First-principles data

Compound; Space group; System; Theory; ΔH at tensile strain ε = 15% [meV per atom]; ΔH at tensile strain ε = 17.5% [meV per atom]; ΔH at tensile strain ε = 20% [meV per atom]
ZrN; Fm-3m; under a constant hydrostatic pressure of 8 GPa, in tension along [111], other stresses relaxed, stress and strain counted from the hydrostatic state; r2SCAN; 267.0; 360.2; 465.7